DFT results

cubic RbCuF3; r²SCAN; net magnetization 0.2 μB per atom
Ti2InO (P63/mmc, No. 194); r²SCAN+rVV10; atomic volume 14 A^3/atom
Zr5O4 (I4/m, No. 87); r²SCAN; shear elastic modulus 75 GPa; Young's modulus 199 GPa
CaSnTe2 (Cmcm); HSE06+D3; atomic volume 30 A^3/atom
Li4Zn2InSbS8 (C2, No. 5); r²SCAN+rVV10; net magnetization 0.0 μB per atom
Na2ThMoO6 (Cmc21, No. 36); r²SCAN; r2SCAN electronic dielectric constant 3.25
AgIn26As26I (F-43m, No. 216); HSEsol; E_f -0.3 eV per atom
ordered Cd0.5Zn0.5Te (I-42d, No. 122); r²SCAN; r2SCAN electronic dielectric constant 7.74
Be5Sb2Te4 (I-4m2), (102) surface; r²SCAN+rVV10 (remark: may be polar); surface energy per unit area 0.7 J/m²
MgZrAl2 (P4/mmm, No. 123), (212) surface plane; r²SCAN; surface energy per unit area 1.6 J/m²
Mo2NiRu (I4/mmm, No. 139); r²SCAN; mass per unit volume 10.63 g/cc; energy relative to competing phases 45 meV per atom; atomization energy per atom 5.54 eV per atom; N(E_F) 0.49 per eV per atom
WO3 (Pnma); HSE; calculated energy band gap 3.0 eV [experimental value: WO3 (P21/c): band gap 2.7 eV (n-type)]
α-MnBi; r²SCAN; maximum on-site magnetic moment 4.13 μ_B; spontaneous magnetization 0.95 T; magnitude of the spin polarisation P at the Fermi energy 24 %; magnetic energy difference ΔE = E_other − E_FM (lowest-energy other order) 98 meV per magnetic atom [experimental value: ordered moment 4 μB (low-temperature phase, NiAs type, for Mn, 10 K, neutron diffraction), saturation magnetisation 0.779 T (hexagonal)]
CuCrO4 (Cmcm, No. 63); r²SCAN+U+rVV10; calculated minimum direct energy gap 1.78 eV
delafossite CuAlO2 (R-3m, No. 166); r²SCAN+rVV10; calculated minimum direct energy gap 2.81 eV
orthorhombic SrSnO3 (Pnma, No. 62), (010) surface plane; r²SCAN; surface energy per unit area 1.3 J/m²
KLu2Sc3Ir4Au2 (P4/mmm, No. 123); GGA-PBEsol; atomic volume 19 A^3/atom
PaPt5Al (P4/mmm), (111) surface; r²SCAN; work function 4.4 eV
Sc2CSe (Fd-3m, No. 227), (100) surface plane; r²SCAN; adsorption energy of intact NH3 (r²SCAN) -0.95 eV
ScTi2Ni4Pd5 (P4/mmm, No. 123), neutral titanium monovacancy; r²SCAN; net magnetic moment of the vacancy supercell relative to the pristine supercell 2.18 μ_B
B20 PtGa, (100) surface plane; r²SCAN; hydrogen adsorption energy calculated with the r²SCAN functional -0.25 eV; sulfur adsorption energy calculated with the r²SCAN functional -0.81 eV; r²SCAN adsorption energy difference ΔE_H* − ΔE_S* 0.56 eV
BaCaMgH6 (R3, No. 146); r²SCAN+U ΔSCF, scaled to measurement (remark: in a strongly distorted host); estimated position of the lowest-energy 4f–5d absorption of trivalent cerium 2.23 eV
K4ZnSe3 (P21/m, No. 11); r²SCAN+rVV10; net magnetization 0.0 μB per atom
SrGe3 (R-3m, No. 166); r²SCAN+rVV10; atomic volume 25 A^3/atom
Be11SnSe12 (P-31m); HSE; atomic volume 16 A^3/atom
MgAl2SiC3 (P63mc, No. 186); HSE; calculated energy band gap 2.6 eV
Pt5Cu (Cmmm, No. 65); r²SCAN; E_f -0.1 eV per atom
CaMnGeO4 (Pnma); r²SCAN+U; atomic volume 13 A^3/atom
Cs2Rb3Na2Ag8V5O20 (C2, No. 5); HSE; calculated energy band gap 3.1 eV
Na2Y14IrO14I14Br5 (P-1, No. 2); r²SCAN; energy relative to competing phases 79 meV per atom
NaTaSe2 (P63/mmc, No. 194); r²SCAN; bulk modulus B 71 GPa
TaFeRuAl (F-43m, No. 216), (110) surface plane, no spin; r²SCAN; surface energy per unit area 3.0 J/m²